Calculated properties

Calculations on Tl2ZrI2Br4 (C2/m) with r2SCAN+rVV10 yield a calculated minimum vertical band gap in the presence of SOC of 2.38 eV.
Calculations on rhombohedral Al2SnO7B2 (R32) with DFT (r2SCAN) yield a calculated minimum vertical band gap in the presence of SOC of 4.34 eV.
Calculations on rhombohedral Ra2SeS (R-3m) with r2SCAN+rVV10 yield a calculated minimum vertical band gap in the presence of SOC of 2.41 eV.
Calculations on orthorhombic CuBi3SrS6 (Pmc21) with DFT (r2SCAN) yield a calculated minimum vertical band gap in the presence of SOC of 0.37 eV.
Calculations on CuTe2I (P21/c) with r2SCAN+rVV10 yield a calculated minimum vertical band gap in the presence of SOC of 0.90 eV. In the lab, it shows an optical gap of 1.2 eV (single crystal, 298 K, spectral reflectance).
With r2SCAN+rVV10, we obtain for monoclinic ZnHgCsCl5 (C2/c) a calculated minimum vertical band gap in the presence of SOC of 2.46 eV.
Calculations on orthorhombic AlScPb2Se5 (Cmc21) with r2SCAN+rVV10 yield a calculated minimum vertical band gap in the presence of SOC of 1.42 eV.
Calculations on rhombohedral Sr3BaI8 (R-3m) with r2SCAN+rVV10 yield a calculated minimum vertical band gap in the presence of SOC of 3.69 eV.
Calculations on tetragonal BiRaKO4 (I4mm) with DFT (r2SCAN) yield a calculated minimum vertical band gap in the presence of SOC of 1.71 eV.
Calculations on triclinic TiHfO4 (P1) with DFT (r2SCAN) yield a calculated minimum vertical band gap in the presence of SOC of 3.40 eV.
With r2SCAN+rVV10, we obtain for monoclinic In2TlBr4 (C2/m) a calculated minimum vertical band gap in the presence of SOC of 1.98 eV.
With DFT (r2SCAN), we obtain for monoclinic SnRh2Tl2O6 (C2/m) a calculated minimum vertical band gap in the presence of SOC of 0.90 eV.
Calculations on monoclinic HgKIBr2 (P21/m) with r2SCAN+rVV10 yield a calculated minimum vertical band gap in the presence of SOC of 2.26 eV.
With DFT (r2SCAN), we obtain for Ba2MgPoO6 (Fm-3m) a calculated minimum vertical band gap in the presence of SOC of 1.07 eV.
Calculations on YAgSnS3 (Pnma) with DFT (r2SCAN) yield a calculated minimum vertical band gap in the presence of SOC of 1.40 eV.
With DFT (r2SCAN), we obtain for cubic UPbK2O6 (Fm-3m) a calculated minimum vertical band gap in the presence of SOC of 1.85 eV.